(2×2)-O_hcp/Ru(0001) at θ_O = 0.25, B atom (bonded to 3 Cl, and to Ru of the surface) of intact adsorbed BCl3, adsorption density 0.99 nm⁻² / r²SCAN ΔSCF on r²SCAN+rVV10 geometries (remark: its lab check passed, but had no case like this; at best metastable, as a reacted form is lower) / boron 1s electron binding energy below the Fermi level after calibration against a single experimental peak: 190.91 eV
Ir(111) (clean surface), B atom (bonded to 3 H, and to 3 Ir of the surface) of intact adsorbed BH3, adsorption density 0.98 nm⁻² / PBEsol ΔSCF on r²SCAN+rVV10 geometries (remark: its lab check passed, but had no case like this; at best metastable, as a reacted form is lower) / boron 1s electron binding energy below the Fermi level after calibration against a single experimental peak: 189.34 eV
α-cristobalite SiO2(101) with 2.4 OSiMe3 and 2.4 OH per nm², B atom (bonded to 3 Cl, and to O of the surface) of intact adsorbed BCl3, coverage 0.61 per nm² / HSE06 ΔSCF on r²SCAN+rVV10 geometries (remark: its lab check passed, but had no case like this; one of several forms of this termination; at best metastable, as a reacted form is lower) / B 1s core-electron binding energy (CEBE) from the adsorbate-free substrate's vacuum level on a scale anchored to one measured line: 198.29 eV
amorphous Al2O3 bearing 7.2 OH groups per square nanometer, B atom (in B2H6; bonded to 4 H) of reacted B2H6 (rearranged), adsorption density 0.90 nm⁻² / r²SCAN ΔSCF on r²SCAN+rVV10 geometries (remark: its lab check passed, but had no case like this; one small patch, and a learned potential made the glass; the surface is metastable, as it has a lower form; other products may be lower) / B 1s core-electron binding energy (CEBE) from the adsorbate-free substrate's vacuum level on a scale anchored to one measured line: 193.59 eV